DFT results

* Na₃Si₂B₆ [P-3m1]: r2SCAN computed band-gap energy 1.27 eV
* RbMgAs [P4/nmm], start: r²SCAN: G0W0@r²SCAN lowest direct E_g^QP (G0W0 from r2SCAN) 2.78 eV, E_g,dir − E_g (G0W0 on r2SCAN) 0.10 eV
* Sc₂SnSe₄ [Pnma], Hᵢ defect: r²SCAN+rVV10, against HSE06's band edges donor CTL below the CB minimum 0.43 eV, acceptor ionisation energy (E_A − E_V) 1.06 eV, depth of the defect's deepest level from the nearer band edge 0.43 eV, formation energy of H_i⁺ at the VBM 0.52 eV
* CeAl₂N₃ [Cmc2₁]: r²SCANh (remark: the magnetic order is undecided) net spin moment 0.00 Bohr magnetons per atom
* Mg₂Pd₇CdB₂ [Cmmm]: r2SCAN bulk modulus B_0 145 GPa
* ScCoGa [Pnma]: r2SCAN atomic volume 15.4 Å³ per atom
* Li₂Sr₃CaY₂Mg₁₀N₁₂ [C2/m]: r2SCAN computed minimum vertical gap between the valence and conduction bands 2.74 eV
* CdZn2S3 [Cc]: r²SCAN+rVV10 bulk modulus B_0 74 GPa
* Mo2ReIr2B3 [R3m]: r2SCAN computed band-gap energy 0.00 eV
* InBO₃ [P6₃22]: HSE06 E_form -2.09 eV atom⁻¹
* Ti₂TaMnCo₄ [P4/mmm]: r2SCAN atomic volume 13.3 Å³ per atom
* Cr3Ru2CdGe [P4/nmm]: r2SCAN maximum on-site magnetic moment 2.21 Bohr magnetons, net magnetization 0.11 T, abs(P(E_F)) 37 %